Calculated properties

| Compound | Symmetry | Case | Method | Remark | Result |
|---|---|---|---|---|---|
| HoD3-type samarium trihydride | - | - | r2SCAN meta-GGA | has imaginary modes | most negative vibrational frequency of the lattice -173 cm-1 |
| magnesium cobalt iron oxide (MgCoFe₄O₈) | R3m, No. 160 | at a temperature of 600 K | r²SCAN+U | - | phonon frequency below which 50% of the heat is carried 73 cm-1; phonon frequency below which 90% of the heat is carried 175 cm-1 |
| hafnium cobalt germanide (Hf₄Co₇Ge₆) | Im-3m, No. 229 | - | r2SCAN meta-GGA | - | one-dimensional rms displacement of Hf atoms at 0 K 0.031 Å; one-dimensional rms displacement of Co atoms at 0 K 0.039 Å; one-dimensional rms displacement of Ge atoms at 0 K 0.036 Å |
| VBe₁₂ (vanadium beryllide) | I4/mmm, No. 139 | - | r2SCAN meta-GGA | - | one-dimensional rms displacement of V atoms at 0 K 0.038 Å; one-dimensional rms displacement of Be atoms at 0 K 0.063 Å |
| MgSiO₃ (magnesium metasilicate) | Pbcn, No. 60 | n-type conduction | r²SCAN with spin–orbit coupling | - | maximum PF/τ at 300 K 2.8 ×10¹⁰ W/(m K² s); maximum PF/τ at 600 K 7.7 ×10¹⁰ W/(m K² s); maximum PF/τ at 900 K 14 ×10¹⁰ W/(m K² s) |
| Mg₂Ga₂Se₄S | P-3m1, No. 164 | at a temperature of 300 K | r²SCAN+rVV10 | - | κ_L 4.6 W m⁻¹ K⁻¹; lattice contribution to thermal conductivity in the isotopically pure limit 4.7 W m⁻¹ K⁻¹; lattice thermal conductivity at a grain size of 100 nm 3.1 W m⁻¹ K⁻¹; thermal diffusivity α (lattice only) 2.7 mm²/s; constant-volume volumetric heat capacity ρc_v 1.71 MJ/(m³ K); heat-capacity-weighted anharmonic phonon linewidth as a percentage of frequency 2.6 |
| Rb2PbCl6 | Fm-3m | - | r²SCAN+rVV10 | - | one-dimensional rms displacement of Rb atoms at 0 K 0.061 Å; one-dimensional rms displacement of Pb atoms at 0 K 0.038 Å; one-dimensional rms displacement of Cl atoms at 0 K 0.070 Å |
| AuO | C2/c | at 600 K | r2SCAN meta-GGA | - | single-grain lattice thermal conductivity κ_l (a axis, 100 nm grain) 6.1 W m⁻¹ K⁻¹; b-axis κ_ph within one 100 nm crystallite 2.3 W m⁻¹ K⁻¹; κ_L along c in a single 100 nm grain 7.4 W m⁻¹ K⁻¹ |
| ordered Ba₀.₅Sr₁.₅Si | Pmc2₁, No. 26 | - | HSE06 with spin–orbit coupling | - | undoped thermopower at 300 K with ∇T along c -494 uV/K; undoped thermopower at 600 K with ∇T along c -229 uV/K; undoped thermopower at 900 K with ∇T along c -188 uV/K |
| zircon-type lutetium orthovanadate | - | - | r2SCAN meta-GGA | - | conduction-band Fröhlich electron–phonon coupling constant 2.66; binding energy of the electron polaron 167 meV; conduction-band polaron mass 2.1 mₑ; hole polaron coupling constant (Froehlich alpha) 6.26; average longitudinal optical (LO) phonon energy 60 meV |
| ordered Sr₀.₈Ca₀.₂F₂ | I4/m, No. 87 | n-type conduction | r²SCAN with spin–orbit coupling | - | thermopower S with 1e+18 carriers/cm³ at 300 K -413 uV/K; thermopower S with 1e+19 carriers/cm³ at 300 K -222 uV/K; thermopower S with 1e+20 carriers/cm³ at 300 K -73 uV/K |
| KSbO₃ (potassium metaantimonate) | Fd-3m, No. 227 | - | r2SCAN meta-GGA | - | ω_max 794 cm-1; arithmetic mean of the phonon frequencies 347 cm-1; Debye temperature θ_D from the average phonon frequency 666 K; width of the widest forbidden frequency range between phonon bands 42 cm-1; E_ZPE 64.6 meV atom⁻¹; constant-volume specific heat (Cv, 298 K) 0.462 J/g·K |
| Sc₆Te₂S | C2/m, No. 12 | - | r2SCAN meta-GGA | - | electron-phonon coupling parameter λ_ep 0.37; partial λ of the lowest three phonon branches relative to λ_tot 22 %; superconducting critical temperature T_c 0.16 K; anisotropic T_c 0.31 K; superconducting transition temperature from the McMillan formula 0.19 K; T_c^AD 0.20 K |
| huntite-type ytterbium aluminum borate | - | at a temperature of 300 K | r2SCAN meta-GGA | - | phonon frequency below which 50% of the heat is carried 140 cm-1; phonon frequency below which 90% of the heat is carried 333 cm-1 |
| La₂OSeF₂ | P6₃/m, No. 176 | at a temperature of 600 K | r2SCAN meta-GGA | - | size of cubic forces relative to harmonic forces in per cent for classical thermal motion 23; percentage contribution of four-phonon processes to the scattering of heat-carrying phonons 9; Wigner coherence term as a percentage of total κ_L 27 |
| Ti(SeO₃)₂ | P2₁/c, No. 14 | at a temperature of 300 K | r2SCAN meta-GGA | - | median phonon mean free path for heat conduction 1.8 nm; thermal-conductivity-weighted median phonon group velocity 1.9 km s⁻¹; median τ of heat-carrying phonons 1.2 ps |